| Compound | Space group | Theory | Volume [Å³ per atom] |
|---|---|---|---|
| CaInGaTe$_{4}$ | I$\bar{4}$, No. 82 | GGA-PBEsol | 32.0 |